Simulation summary

With r2SCAN, we obtain for a sheet of MgSnSi2O6 (remark: doubtful) an electron affinity of 0.58 eV.

Calculations on a (112̄0) slab of MgZn₃Te₄ (magnesium zinc telluride) [P3m1] (6.5 Å film) with GAM (remark: doubtful: it includes the strain energy of another functional's geometry) yield a surface energy σ of 0.19 J/m2.

Calculations on Mg4ZnNi3O8 [P-6m2] with PBEsol+DMFT yield a max. long-lived d moment (PM state) of 1.895 Bohr magnetons and a max. instantaneous d moment of 1.923 Bohr magnetons.

With HSE06, we obtain for Zn₃CdSeS₂Te [Imm2] a theoretical energy band gap of 1.47 eV.

With HSE06, we obtain for Hf₂CSi(112̄0) surface [P6₃/mmc] (6.5 Å film) (remark: doubtful: it includes the strain energy of another functional's geometry) a surface energy σ of 2.29 J/m2.

With LDA, we obtain for a film, in (100) orientation, of KMnF₃ (potassium manganese fluoride) (about 9 Å thick, with Cl for the outermost F) an electron affinity of 4.00 eV.

Calculations on K₂CsAt₃(112̄0) surface [P3̄m1] (10.4 Å film) with LDA yield a valence band maximum below the vacuum level of 5.26 eV.

Calculations on Ca₄AlSn₃ intermetallic [I4/mcm] with BEEF-vdW yield a density of states N(E) averaged over approximately EF ± 0.4 eV of 0.280 states/eV per atom.